[HSE06] Cd5STe4 (Cm): calculated largest Eg near the Fermi energy = 1.160 eV, calculated energy gap between occupied and unoccupied states = 1.160 eV
[PBEsol] WMoO6 (Cmcm), W-site Ta (Ta_W), 1-in-4 replacement: calculated largest Eg near the Fermi energy = 0.522 eV, calculated energy gap between occupied and unoccupied states = 0.000 eV
[HSE06] MgMnO2 (C2/m), Cr substituting for Mn, 1 in 8 (remark: doubtful): calculated largest Eg near the Fermi energy = 1.654 eV
[HSE06@PBE] SiC4 (R3m): calculated largest Eg near the Fermi energy = 1.684 eV, calculated energy gap between occupied and unoccupied states = 1.684 eV
[HSE06] spinel silicon nitride: calculated largest Eg near the Fermi energy = 4.757 eV, calculated energy gap between occupied and unoccupied states = 4.757 eV; vs observed: band gap = 5.05 eV (γ, spinel)
[PBEsol] fluorite calcium fluoride, F-site S (S_F), 1-in-16 replacement (remark: doubtful: the cells may differ in a second way, such as a distortion that only some of them made, so their differences needn't come from the stated change): calculated largest Eg near the Fermi energy = 4.358 eV, calculated energy gap between occupied and unoccupied states = 0.697 eV; vs observed: undoped CaF2 (Fm-3m): band gap = 12.1 eV
[revPBE] Mo3SSe3Te2, isolated sheet: calculated largest Eg near the Fermi energy = 1.380 eV, calculated energy gap between occupied and unoccupied states = 1.380 eV
[PBE+D3(BJ)] GaAlSeS (P3m1): calculated largest Eg near the Fermi energy = 1.260 eV, calculated energy gap between occupied and unoccupied states = 1.260 eV
[HSE06] Cs2Na2PBr (P4mm): calculated largest Eg near the Fermi energy = 1.007 eV, calculated energy gap between occupied and unoccupied states = 1.007 eV
[revTPSS] Mo2S2SeTe (P3m1), neutral S-on-Se antisite (S_Se), supercell of 24 atoms: calculated largest Eg near the Fermi energy = 0.237 eV, calculated energy gap between occupied and unoccupied states = 0.237 eV
[PBE+D3(BJ)] Sb2SSeI2 (P21/m), neutral Se monovacancy (V_Se), supercell of 24 atoms: calculated largest Eg near the Fermi energy = 1.290 eV, calculated energy gap between occupied and unoccupied states = 1.290 eV
[PBEsol] GeSi7 (Pmm2), P substituting for Ge, 1 in 4: calculated largest Eg near the Fermi energy = 0.355 eV, calculated energy gap between occupied and unoccupied states = 0.000 eV